r²SCAN gives near-interfacial C-site Si in the SiO₂/4H-SiC(11-20) system (3.7 Å into the 4H-SiC from interface 2, at a site bonded to 4 Si) (remark: one site in one model; a metastable level in HSE06; includes a wider rearrangement of the stack; not converged with the cell's size; its depth differs with its charge; the same calculation in HSE06 missed its lab check) an E(+2/+1) − E_V in terms of the 4H-SiC valence band edge of 1.63 eV.